DFT results

Q: What does r2SCAN-D4//PBE0-D3(BJ) give for the gas-phase reaction Ir(allyl)(CO)2 + H2 → IrH(CO)2 + propene (remark: not checked against measurements)?
A: The molar enthalpy of reaction, Δ_rH_m, at 298 K is 127.8 kJ mol⁻¹.

Q: What does ωB97M-V//PBE0-D3(BJ) give for the gas-phase reaction BMe2(OEt) → BMe2(OH) + C2H4 (remark: not checked against measurements)?
A: The molar enthalpy of reaction, Δ_rH_m, at 298 K is 58.6 kJ mol⁻¹, the reaction Gibbs free energy at 298 K and 1 bar is 12 kJ mol⁻¹, the reaction Gibbs free energy at 500 K and 1 bar is -20 kJ mol⁻¹ and the reaction Gibbs free energy at 700 K and 1 bar is -52 kJ mol⁻¹.

Task: estimate the CCSD(T)//PBE0-D3(BJ) result for the gas-phase reaction SeH(NEtMe) → SeH(NHMe) + C2H4 (remark: not checked against measurements).
Answer: molar enthalpy of reaction, Δ_rH_m, at 298 K 84.7 kJ mol⁻¹

Task: estimate the ωB97M-V//ωB97X-D3(BJ) result for the gas-phase oxidative addition CoCp(CO) + NH3 → CoH(NH2)Cp(CO) (remark: this method missed its lab check on transition metals' reaction enthalpies).
Answer: H(products) − H(reactants) at 298 K 72.2 kJ mol⁻¹, Gibbs free energy of the products relative to the reactants at 100 °C and 1 bar 133.1 kJ mol⁻¹, Gibbs free energy of the products relative to the reactants at 200 °C and 1 bar 149.4 kJ mol⁻¹, Gibbs free energy of the products relative to the reactants at 300 °C and 1 bar 165.5 kJ mol⁻¹ and Gibbs free energy of the products relative to the reactants at 400 °C and 1 bar 181.3 kJ mol⁻¹